According to DFT-PBEsol, Ga₄As₃Sb (space group #121) has an E_form of -0.3 eV/atom. According to WC, hexagonal MoP has an E_form of -0.7 eV/atom. At the DFT-r2SCAN level, LaSnPb₂ (space group #123) shows an E_form of -0.6 eV/atom. At the DFT-r2SCAN level, α-MoB₂ (space group #191) shows an E_form of -0.3 eV/atom. When it is measured, the formation enthalpy is -96.2 kJ/mol, or -0.332 eV/atom (hexagonal, 298 K). According to MACE-MPA-0 (machine-learned potential), CoNiSi₄ (space group #123) has an E_form of -0.4 eV/atom. According to DFT-r2SCAN, HfNbC₂ (space group #164) has an E_form of -0.5 eV/atom. At the DFT-r2SCAN level, Heusler TiPd₂Al (remark: doubtful: it includes the strain energy of another functional's geometry) shows an E_form of -0.8 eV/atom. According to DFT-PBEsol, Pt₃Cu (space group #187) has an E_form of 0.0 eV/atom.